Calculated properties

According to r2SCAN-D4//PBE0-D3(BJ), the gas-phase reaction Ga(OEt)3 + H2S → Ga(OEt)2(SH) + EtOH (remark: not checked against measurements) has a reaction enthalpy at 298 K of -33.5 kJ mol⁻¹.
According to PBE0-D3(BJ), the gas-phase reaction Ga(Me-amd) + H2O → Ga(OH) + HMe-amd (Me-amd: N,N'-dimethylacetamidinato) (remark: not checked against measurements) has a reaction enthalpy at 298 K of -3.7 kJ mol⁻¹ and a ΔS of reaction at T = 298 K and p = 1 bar of 7 J/(mol K).
At the r2SCAN-D4//PBE0-D3(BJ) level, the gas-phase reaction SiCl(CH3)3 → C2H6 + SiClCH3 (remark: not checked against measurements) shows a reaction enthalpy at 298 K of 264.8 kJ mol⁻¹.
At the rev-vdW-DF2//PBE0-D3(BJ) level, the gas-phase reaction Ru(C6H6)(tmm) → Ru(C6H6) + tmm (tmm: trimethylenemethane) (remark: not checked against measurements; a species has a lower, rearranged form) shows a reaction enthalpy at 298 K of 518.0 kJ mol⁻¹.
According to ωB97M-V//ωB97X-D3(BJ), the homogeneous gas reaction OsO4 + CH4 → OsO2(CH3O)(OH) (addition route) (remark: not checked against measurements) has an enthalpy of reaction at 298 K of -74.2 kJ mol⁻¹, a Gibbs free energy of reaction at 100 °C and 1 bar of -32.4 kJ mol⁻¹, a Gibbs free energy of reaction at 200 °C and 1 bar of -21.0 kJ mol⁻¹, a Gibbs free energy of reaction at 300 °C and 1 bar of -9.7 kJ mol⁻¹ and a Gibbs free energy of reaction at 400 °C and 1 bar of 1.4 kJ mol⁻¹.
According to ωB97M-V//PBE0-D3(BJ), the gas-phase reaction SiH3OC(CF3)(CHC(CF3)(O)) → Hhfac + SiH2 (Hhfac: hexafluoroacetylacetone (enol)) (remark: not checked against measurements) has a reaction enthalpy at 298 K of 274.4 kJ mol⁻¹.
At the ωB97M-V//PBE0-D3(BJ) level, the gas-phase reaction Si(NHtBu)(NMe2)3 → Si(NH2)(NMe2)3 + Me2C=CH2 (remark: not checked against measurements) shows a reaction enthalpy at 298 K of 64.1 kJ mol⁻¹, a Gibbs free energy change of the reaction at 298 K and 1 bar of 4 kJ mol⁻¹, a Gibbs free energy change of the reaction at 500 K and 1 bar of -38 kJ mol⁻¹ and a Gibbs free energy change of the reaction at 700 K and 1 bar of -79 kJ mol⁻¹.
According to ωB97M-V//ωB97X-D3(BJ), the bimolecular gas-phase exchange TaF5 + AlH3 → TaHF4 + AlH2F (remark: not checked against measurements) has an enthalpy of reaction at 298 K of -17.8 kJ mol⁻¹, a Gibbs free energy of reaction at 100 °C and 1 bar of -26.7 kJ mol⁻¹, a Gibbs free energy of reaction at 200 °C and 1 bar of -29.2 kJ mol⁻¹, a Gibbs free energy of reaction at 300 °C and 1 bar of -31.7 kJ mol⁻¹ and a Gibbs free energy of reaction at 400 °C and 1 bar of -34.1 kJ mol⁻¹.
According to r2SCAN-D4//PBE0-D3(BJ), the gas-phase reaction TeH(OMe) → TeH2 + HCHO (remark: not checked against measurements) has a reaction enthalpy at 298 K of 29.3 kJ mol⁻¹.
At the RPBE//PBE0-D3(BJ) level, the gas-phase reaction CpH → Cp + H shows a reaction enthalpy at 298 K of 319.5 kJ mol⁻¹.
At the PBE0-D3(BJ)//ωB97X-D3(BJ) level, the bimolecular gas-phase exchange SiHCl3 + SiH3N(CH3)2 → SiHCl2N(CH3)2 + SiH3Cl (remark: not checked against measurements) shows an enthalpy of reaction at 298 K of -25.6 kJ mol⁻¹.
According to r2SCAN-D4//ωB97X-D3(BJ), the bimolecular gas-phase exchange InF3 + AlH3 → InHF2 + AlH2F (remark: not checked against measurements) has an enthalpy of reaction at 298 K of -173.3 kJ mol⁻¹.
At the CCSD(T)//ωB97X-D3(BJ) level, the bimolecular gas-phase exchange In(CH3)3 + AlCl3 → In(CH3)2Cl + Al(CH3)Cl2 (remark: not checked against measurements) shows an enthalpy of reaction at 298 K of -19.7 kJ mol⁻¹.
According to r2SCAN-D4//ωB97X-D3(BJ), the gas-phase abstraction Ru(CH2CHCHCH2)(PhEt) + Cl → Ru(cyclo[C(CHCH3)CHCHCHCHCH])(CH2CHCHCH2) + HCl (PhEt: ethylbenzene) (remark: the same calculation in ωB97M-V missed its lab check on transition metals' reaction enthalpies) has an enthalpy of reaction at 298 K of -78.7 kJ mol⁻¹.
At the RPBE//PBE0-D3(BJ) level, the gas-phase reaction Hf(N(CH3)2)4 → HfH(N(CH3)2)3 + CH3NCH2 (remark: not checked against measurements) shows a reaction enthalpy at 298 K of 144.7 kJ mol⁻¹.
According to rev-vdW-DF2//PBE0-D3(BJ), the gas-phase reaction Al(N(CH3)2)I2 → Al(N(CH3)2)I + I (remark: not checked against measurements) has a reaction enthalpy at 298 K of 319.1 kJ mol⁻¹.